First-principles data

According to RPBE//rev-vdW-DF2, the dissociation of adsorbed HI into adsorbed H and I on the Al-terminated (110) surface of D0₂₃-type ZrAl₃ (remark: not checked against measurements) has a surface reaction energy ΔE, each adsorbate in its own cell of -1.81 eV.
At the r²SCAN level, Sn on Cd's site in zinc-blende CdTe (F-43m) (charge +2, atom: Cd with 4 Te at 2.81 to 2.96 Å, 4.7 Å from the defect) shows a net Bader charge on Cd in the ground state of 0.59 e and a change in Cd Bader charge relative to the perfect crystal of -0.01 e.
According to r²SCAN, R3m InGaZnO₄ with 11.1% of the Ga atoms replaced by V (1.4×10²¹ cm⁻³) (ordered uncharged dopants of point symmetry m, crystal with separate gallium and zinc layers, r2SCAN-optimized lattice of the undoped material, spin-orbit effects ignored) (remark: not checked against measurements; another form is close in energy, and other methods may prefer it) has a total magnetization per dopant atom of 1.93 μ_B, a V magnetic moment of 1.76 μ_B and a spin magnetic moment on the atoms coordinating V of 0.01 μ_B.
At the HSE level, a defect pair of a substitutional gold atom and a substitutional selenium atom in diamond cubic Si (charge +1, spin 1, about C3v symmetry, nucleus: Si with 4 Si at 2.35 to 2.36 Å, 5.84 Å from the atom with the most spin, mean of 3 alike) (remark: the ground state is unsure) shows a Voronoi atomic spin population ρ of 0.019 electrons, an integrated s spin density inside the atomic PAW sphere of 0.001 electrons, a local p-channel spin population (PAW-sphere projection) of 0.008 electrons and a Nd↑ − Nd↓ in the atom's PAW sphere of 0.001 electrons.
According to PBEsol ΔSCF on r2SCAN+rVV10 geometries, an N atom (in C6H17HfN3; bonded to 2 C and Hf, and to Hf of the surface; N-C 1.38 to 1.47 Å, N-Hf 2.25 Å, N-surface Hf 2.39 Å) of the adsorbed product of the step O-Hf(NMe2)3* + O → O-Hf(NMe2)2(NMeCH2)* + OH (earlier: Hf(NMe2)4 binds at O-H and loses NMe2 as HNMe2) on hydroxylated m-HfO₂(-111) with terminal and bridging OH coverages of 2.3 and 2.3 nm⁻² (surface coverage 0.76 nm⁻²) (remark: not checked against measurements; the product may have lower forms) has a N 1s ΔBE (ref.: N bound to 2 C and 1 Hf in gaseous Hf[N(CH3)2]4) of 0.64 eV.
According to r²SCAN, an O atom (bonded to 1 In and 2 Zn; 2.67 Å from the defect) at interstitial H (charge -1; as H on metal; nearest metals Zn at 1.6 Å, In at 2.0 Å, In at 2.7 Å, Zn at 2.7 Å and Zn at 2.8 Å) in non-crystalline In-Zn oxide of metal composition In:Zn = 1:1 (remark: not checked against measurements; a learned potential made the glass; usually not the lowest form at this charge; includes a lasting rearrangement of the glass; without the cell's charged background, about 0.2 eV higher per unit of positive charge; with the core hole its sign may differ) has an initial-state O 1s binding energy relative to the average for oxygen in the defect-free film of -0.05 eV and an initial-state contribution to the O 1s binding energy shift, referenced to the same atom with no defect present of -0.05 eV.
At the ωB97M-V/C-PCM//B3LYP-D4 level, the aqueous cleavage of the Si-O bond of Si(OH)3-OC(O)CH3 (a cluster model of deposited SiO2) by H3PO4 (3 further explicit waters, etchant at 1 mol/L, associative path) (remark: this method missed its lab check; the change with temperature is unreliable) shows a per-bond log10 TST rate (rate in s⁻¹) for 1 M etchant at T = 80 °C of 6.7 and a per-bond log10 TST rate (rate in s⁻¹) for 1 M etchant at T = 160 °C of 5.7.
At the RPBE ΔSCF on r2SCAN+rVV10 geometries level, an S atom (bonded to 4 Mo of the surface) of reacted SO2 (split into 2 × O (on Mo) and S (on Mo)) on bare Mo(110) (coverage 0.89 per nm²) (remark: not checked against measurements; other products may be lower) shows a work-function-corrected S 2p3/2 binding energy shift vs. S with 2 bonded O neighbours in SO₂ vapour (Φ of the adsorbate-free surface added) of -8.38 eV.
At the HSE06 on r2SCAN geometries level, an In atom (neighbours O at 2.08, 2.13, 2.15, 2.18 and 2.21 Å; H at 1.89 Å; nearest metal Zn at 3.13 Å; 1.89 Å from the defect) at an O vacancy with one H 4.1 Å away (charge +1; as H on metal; the missing O was bonded to 4 In; the metals nearest to the vacant site are In at 2.2 Å, In at 2.3 Å, In at 2.5 Å, In at 2.7 Å and Zn at 2.9 Å) in non-crystalline In-Zn oxide of metal composition In:Zn = 5:1 (remark: such values missed their lab check, which had only other elements; a learned potential made the glass) shows a quadrupole coupling constant C_Q of ¹¹⁵In of 151 MHz and a quadrupole asymmetry parameter η of 0.59.
At the HSE06 on r2SCAN geometries level, an O atom (bonded to 1 In and 2 Ga; 3.06 Å from the defect) at interstitial H (charge -1; as H on metal; nearest metals Ga at 1.5 Å, Ga at 2.6 Å, Ga at 2.8 Å, Ga at 3.4 Å and Zn at 3.4 Å) in In-Ga-Zn oxide (amorphous, 1:2:1 metal atomic ratio) (remark: such values missed their lab check; a learned potential made the glass; usually not the lowest form at this charge; includes a lasting rearrangement of the glass) shows a ¹⁷O QCC (C_Q) of 5.33 MHz.
At the r²SCAN level, C on O's site with added H near the interface of amorphous SiO2 on β-Ga2O3(-201) (distance into β-Ga₂O₃ from interface 1: 3.2 Å) (remark: one site in one model; includes a wider rearrangement of the stack; an unsure charge correction; the passivant doesn't stay bonded at the defect; its depth differs with its charge; not checked against measurements) shows a binding energy (positive if bound) relative to interstitial H 5.2 Å into the β-Ga2O3 (Fermi level at mid-gap of β-Ga2O3) of 1.53 eV.
At the r²SCAN level, the Rh-N pair (Rh on Cu's site and interstitial N) in Cu (Fm-3m) (108-site supercell, 4.07 Å apart, sharing 1 host neighbour, N beside 6 Cu) shows a relaxation volume difference ΔΩ_rel (pair minus sum of isolated defects) of 0.0 Å³, a greatest distance moved by a host atom of 0.16 Å, a net Bader charge of rhodium of -0.43 e, a shortest rhodium-copper distance of 2.52 Å, a Rh off-site displacement of 0.05 Å and a net Bader charge of nitrogen of -1.20 e.
According to r2SCAN+rVV10, an O atom (in C2H3O2; bonded to C, and to Y of the surface) of reacted acetic acid (split into C2H3O2 (on Y) and H (on O)) on hydroxylated bixbyite Y2O3(111), with 3.1 bridging OH per nm² (coverage 0.52 per nm²) (remark: other products may be lower) has a r(O-C) of 1.25 Å, a distance from adsorbate O to the bonded surface Y atom of 2.39 Å and a vertical distance above the highest heavy atom of the adsorbate-free surface of 0.8 Å.
According to optB88-vdW//rev-vdW-DF2, CH₃OH* dissociating to CH₂OH* + H* on Al/Cu-terminated θ-CuAl₂(101) (remark: the same calculation in rev-vdW-DF2 missed its lab check) has an activation energy from the adsorbed reactant of 1.82 eV and a TS energy vs. gas-phase reactant of 1.08 eV.
According to HSE06 ΔSCF on r2SCAN+rVV10 geometries, an Al atom (bonded to 3 Cl, and to O of the surface) of intact adsorbed AlCl3 on bare α-quartz SiO₂(0001) surface closed by Si–O–Si bridges (surface coverage 0.70 nm⁻²) (remark: not checked against measurements) has an Al 2p3/2 core-level shift with respect to Al bound to 3 Cl atoms in gaseous AlCl₃ of -1.84 eV.
At the r²SCAN level, Ge on Sn's site next to a vacancy of Sn in rutile SnO2 (P42/mnm) (in the lowest form on its migration path) (remark: depends on the cell's size; a rival form or path lies close; not checked against measurements) shows a min eig(Pij), elastic dipole tensor, q = -4, EF − E_VBM = 0 (positive for expansion) of 2.2 eV, a median eigenvalue of Pij for q = -4 and EF = Ev (positive = lattice expansion) of 2.2 eV and a largest principal elastic dipole component, q = -4, Fermi level referenced to and set at the VBM (positive sign for lattice dilation) of 3.0 eV.
According to HSE06 on r2SCAN geometries, an O atom (bonded to 1 In and 2 Ga; 3.29 Å from the defect) at interstitial H (charge -1; as a hydroxyl; nearest metals Ga at 2.4 Å, Ga at 2.8 Å, Zn at 2.8 Å, In at 2.9 Å and In at 3.1 Å) in In-Ga-Zn oxide (amorphous, 2:3:1 metal atomic ratio) (remark: such values missed their lab check; a learned potential made the glass; it may ionize in a larger cell; metals trap two of the electrons, and in HSE06 such forms are almost never as stable as charge +1; includes a lasting rearrangement of the glass) has a ¹⁷O QCC (C_Q) of 5.00 MHz.
At the harmonic transition-state theory on optB88-vdW//rev-vdW-DF2 level, *PtF₆ + *Si → *PtF₅ + *SiF on Pt(111) (remark: the same calculation in rev-vdW-DF2 missed its lab check on barriers; the saddle is only one stage's, and another may be higher; a lower minimum lies just before the saddle; DFT didn't follow the whole path) shows a log10 of the forward rate constant in s⁻¹ at 200 °C, per site at unit coverages of 13.0, a log10 of the forward rate constant in s⁻¹ at 300 °C, per site at unit coverages of 13.1 and a log10 of the forward rate constant in s⁻¹ at 400 °C, per site at unit coverages of 13.1.
According to transition-state theory on RPBE//r2SCAN+rVV10, the reaction NMe2* → MeN=CH2* + H* (ligand's decomposition on a metal; following HNMe2 → NMe2* + H) on bare W(110) (1.13 nm² cell) has a log10(k/s⁻¹) at 100 °C of 7.0, a log10(k/s⁻¹) at 200 °C of 8.2, a log10(k/s⁻¹) at 300 °C of 9.0 and a log10(k/s⁻¹) at 400 °C of 9.6.
According to r2SCAN on HSE06 geometries, Li on Ga's site next to Li on Ga's site in β-Ga2O3 (C2/m) (charge -1, spin 1/2, on the Ga site with 4 O at a mean 1.84 Å and the Ga site with 4 O at a mean 1.84 Å, about C2 symmetry, nucleus: O with 2 Ga at 1.84 to 1.94 Å and 1 Li at 1.91 Å, with the most spin, mean of 2 alike) has a CQ(¹⁷O) of 5.96 MHz and a Voronoi atomic spin population ρ of 0.478 electrons.
According to PW6B95-D3(BJ)//ωB97X-D3(BJ), the gas-phase oxidative addition Ru(acac)2(CO) + N2H4 → Ru(acac)2(NH2)2(CO) (acac: acetylacetonate) (remark: the same calculation in ωB97M-V missed its lab check on activation energies; spin-contaminated) has a singlet TS enthalpy at 298 K with respect to the isolated reactants (step 1 of 2) of 18.4 kJ/mol.
According to HSE, a defect pair of a silicon-on-carbon antisite and a titanium substitutional on silicon in 4H-SiC (most stable geometry for each charge state) (remark: not checked against measurements) has a defect relaxation volume in charge state -1 at EF = E_VBM of 19.9 Å³, a trace of the relaxation volume tensor for q = -1, EF at the CBM of 19.6 Å³, a change in formation energy per unit tensile biaxial strain in the (001) plane for charge state -1 with the Fermi level at the valence band maximum of -615 meV/%, a strain derivative of the defect formation energy for uniaxial stress along [100] (tensile strain positive), charge state -1, EF at the VBM, minimum over defect orientations of -249 meV/% and a strain coefficient of the formation energy (tension positive) for uniaxial loading along [100] with free lateral relaxation, most positive over orientations, charge -1, Fermi level at EV of -231 meV/%.
At the r2SCAN on r2SCAN+rVV10 geometries level, a surface Ti atom (bonded to 5 O, and to Cl of the adsorbate; 1.5 Å below the adsorbate-free surface's top heavy atom) beside the adsorbed product of the step O-H* + TiCl4 → O-TiCl3* + HCl on (001)-oriented anatase TiO₂ after surface hydroxylation (4.7 × 10¹⁴ terminal OH groups/cm²) (surface coverage 0.78 nm⁻²) (remark: the real surface's full reconstruction is left out; the product may have lower forms) shows a Ti Bader charge (ground state) of 2.31 e.
At the HSE06 on r2SCAN+rVV10 geometries level, Ce-doped tetragonal ZrO₂ (P42/nmc) with 6.25% of the cation sites substituted (film constrained in plane to the (001) net of the polar phase, biaxially strained by +2%, own lowest-energy orientation, alloy modeled by one Zr₃₀Ce₂O₆₄ SQS) (remark: not checked against measurements; the tetragonal cell is distorted, and is tetragonal only on average) shows a HOMO energy relative to the polar Pca2_1 film, anion-aligned of -0.10 eV and an anion-aligned conduction band edge, with the polar Pca21 film's conduction band edge as zero of 0.22 eV.
According to r²SCAN, AlSb (F-43m) at a substitutional Te doping level of 5.4×10²⁰ cm⁻³ (Sb-site dopant fraction x = 3.12%) (neutral dopant repeated periodically, cell clamped at the dopant-free r2SCAN+rVV10 lattice, SO coupling ignored) (remark: not checked against measurements; the sampled k-points may miss some valleys) has an εF − εc of 0.181 eV.
According to HSE, a Si atom (bonded to 3 O at 1.61 to 1.62 Å and 1 N at 1.71 Å; bonded to the added N; 3.3 Å into the amorphous SiO2 from the interface) at an O vacancy with added N (charge 0; spin moment 1 μB; 1.8 Å into the amorphous SiO2 from the interface) in a stack of simulation model 2 of a non-crystalline SiO₂ layer over non-crystalline InGaZnO₄ (remark: one small model of the interface) has a ground-state Si partial charge from intrinsic atomic orbitals of 1.73 e.
At the PBEsol on r2SCAN+rVV10 geometries level, a shorted capacitor of polar (Pca21) ZrO2 (001) between Ti-ended TiN(111) electrodes (8 cation planes thick, rock-salt TiN strained to fit the film, abrupt single-domain model, polarization counted from cubic fluorite, with 1/2 N added for each outermost cation at its top interface) (remark: not checked against measurements) shows an up-polarity energy with respect to down polarity of -0.25 J m⁻².
At the RPBE on rescaled r2SCAN geometries level, a freestanding 1.19 nm (111) film of Ag (Fm-3m, #225) (5 atomic layers thick, top surface covered by an ordered chlorine overlayer at 6.9 atoms nm⁻², T = 300 K, current ∥ [1-21]) (remark: not checked against measurements; the adsorbed atoms are so close that they probably repel and overlap) shows a ballistic Landauer conductance per width of 11.3 G₀/nm, a ballistic conductance per unit cross-sectional area of 0.719 ×10¹⁵ S/m², a ballistic conductance per unit area relative to bulk of 0.867, an electrical conductivity normalized to the bulk value for the same constant relaxation time of 0.659 and a ballistic conductance normalized to the clean-film value in the same crystallographic direction of 0.850.
At the r2SCAN+rVV10 level, the reaction Al-O + HCl → Al-Cl + H-O of one molecule with one Al-O bond in amorphous LaAlO3 (at one 1.74 Å bond picked for a low transition state, with the attacked Al bonded to 4 O, and the leaving O to 2 Al and 1 La at angles of 114° and 139° to the bond, in the product) (remark: a learned potential made the glass; other bonds change too; the molecule falls apart with no barrier; the attacked bond doesn't fully break) shows an Al–O distance (attacked atom to leaving atom) of 1.86 Å, an Al···Cl separation of the attacked centre and the guest molecule's Cl of 2.78 Å, an internuclear distance r from the transferred H to the Cl of the attacking molecule of 2.77 Å and an internuclear distance r from the migrating H to the leaving-group O of 0.99 Å.
According to HSE06-D3(BJ)//r2SCAN+rVV10, the ligand transfer F* + GaCl3 → Cl* + GaFCl2, which hands Cl to a top Zn atom (originally bonded to 5 F) on ZnF2(110) (1.65 nm² cell) (remark: r2SCAN+rVV10 missed its lab check on barriers; no saddle was found) has an activation energy from the adsorbed state of 2.04 eV.
At the LAK on r2SCAN geometries level, a Ga atom (neighbours O at 1.82, 1.84 and 1.88 Å; nearest metal Zn at 3.02 Å; 1.88 Å from the defect) with the most spin in its sphere at an O vacancy holding one H (charge 0; as H on metal; the missing O was bonded to 1 Ga and 2 Zn; nearest metals Zn at 1.7 Å, Ga at 1.9 Å, Zn at 2.3 Å, Zn at 3.2 Å and Zn at 3.4 Å) in amorphous Ga-Zn oxide (Ga:Zn = 1:2) (remark: not checked against measurements; a learned potential made the glass; it may ionize in a larger cell; the isotropic part lacks core polarization; this form is never the stable one in HSE06) shows an isotropic component of the ⁶⁹Ga hyperfine coupling tensor of 2094 MHz, a principal hyperfine parameter Aii(⁶⁹Ga), smallest by absolute value of 2019 MHz, a ⁶⁹Ga hyperfine tensor eigenvalue of second-largest magnitude of 2020 MHz and a ⁶⁹Ga hyperfine coupling Azz (largest-magnitude principal value) of 2244 MHz.
According to rev-vdW-DF2, the reaction Ti(CH3)2Cp2(g) + 17 AlH(CH3)2(g) → Al3Ti(s) + 2 AlCp(g) + 12 Al(CH3)3(g) + 17/2 H2(g) (remark: this method missed its lab check, putting depositions too far uphill) has an electronic energy change of the reaction, ΔE of -5.95 eV, a free energy change of the reaction at 200 °C, 1 bar of each gas of -7.04 eV, a free energy change of the reaction at 300 °C, 1 bar of each gas of -7.32 eV and a free energy change of the reaction at 400 °C, 1 bar of each gas of -7.59 eV.